Calculated properties

Crystal & Space group & Method & Result \\
\hline
LaPd$_5$Ge$_2$ & #71 & r2SCAN & elastic tensor component C$_{11}$ 172 GPa; elastic tensor component C$_{12}$ 100 GPa; elastic tensor component C$_{13}$ 108 GPa; elastic tensor component C$_{22}$ 249 GPa; elastic tensor component C$_{23}$ 102 GPa; elastic tensor component C$_{33}$ 193 GPa \\
Ba2Au4Ge3Sb & P-4m2 & r2SCAN & elastic tensor component C$_{11}$ 94.8 GPa; elastic tensor component C$_{12}$ 54.8 GPa; elastic tensor component C$_{13}$ 63.4 GPa; elastic tensor component C$_{33}$ 98.3 GPa; elastic tensor component C$_{44}$ 28.8 GPa; elastic tensor component C$_{66}$ 25.5 GPa \\
Ba$_4$AgSb$_3$O$_{12}$ & #229 & r2SCAN & elastic tensor component C$_{11}$ 222 GPa; elastic tensor component C$_{12}$ 81.8 GPa; elastic tensor component C$_{44}$ 60.9 GPa \\
ZnSi$_{23}$ & #223 & r2SCAN & elastic tensor component C$_{11}$ 145 GPa; elastic tensor component C$_{12}$ 50.7 GPa; elastic tensor component C$_{44}$ 53.5 GPa \\
Ag$_5$AsSe$_4$ & #1 & r2SCAN+rVV10 & elastic tensor component C$_{11}$ 46.9 GPa; elastic tensor component C$_{12}$ 28.2 GPa; elastic tensor component C$_{13}$ 28.9 GPa; elastic tensor component C$_{22}$ 50.8 GPa; elastic tensor component C$_{23}$ 30.4 GPa; elastic tensor component C$_{33}$ 59.7 GPa \\
PdSi3As2 & P1 & r2SCAN & elastic tensor component C$_{45}$ -7.4 GPa; elastic tensor component C$_{46}$ -17.6 GPa; elastic tensor component C$_{56}$ 4.1 GPa \\
MgIn$_3$Ga & #2 & r2SCAN & elastic tensor component C$_{45}$ 0.1 GPa; elastic tensor component C$_{46}$ 0.3 GPa; elastic tensor component C$_{56}$ -1.6 GPa \\
Pd4InGa3 & R3 & r2SCAN & elastic tensor component C$_{11}$ 198 GPa; elastic tensor component C$_{12}$ 106 GPa; elastic tensor component C$_{13}$ 109 GPa; elastic tensor component C$_{33}$ 188 GPa; elastic tensor component C$_{44}$ 52.8 GPa; elastic tensor component C$_{14}$ -1.8 GPa \\
Sr$_2$PdAg & #11 & r2SCAN & elastic tensor component C$_{11}$ 54.0 GPa; elastic tensor component C$_{12}$ 29.8 GPa; elastic tensor component C$_{13}$ 21.0 GPa; elastic tensor component C$_{22}$ 58.8 GPa; elastic tensor component C$_{23}$ 30.2 GPa; elastic tensor component C$_{33}$ 53.9 GPa \\
Ho$_3$Cu$_3$Sb$_4$ & #220 & r2SCAN & elastic tensor component C$_{11}$ 161 GPa; elastic tensor component C$_{12}$ 46.9 GPa; elastic tensor component C$_{44}$ 55.6 GPa \\
BaSm$_2$NiO$_5$ & #71 & r2SCAN+U & elastic tensor component C$_{44}$ 53.3 GPa; elastic tensor component C$_{55}$ 90.3 GPa; elastic tensor component C$_{66}$ 41.3 GPa \\
Cu$_3$Se$_2$F$_2$ & #14 & r2SCAN & elastic tensor component C$_{11}$ 32.4 GPa; elastic tensor component C$_{12}$ 32.3 GPa; elastic tensor component C$_{13}$ 41.2 GPa; elastic tensor component C$_{22}$ 89.6 GPa; elastic tensor component C$_{23}$ 59.2 GPa; elastic tensor component C$_{33}$ 174 GPa \\